Computed values

antipolar Pbca Hf0.5Zr0.5O2 (100) slab in vacuum (7 cation layers), indexed on a 10.0 × 5.2 × 5.1 Å cell, Hf and Zr in alternate planes, bare; r2SCAN+rVV10 (remark: not checked against measurements); polar displacement of the cations relative to the anions in the film's middle (in-plane magnitude): 0.022 Å; polar displacement of the cations relative to the anions in the film's middle (out-of-plane magnitude): 0.004 Å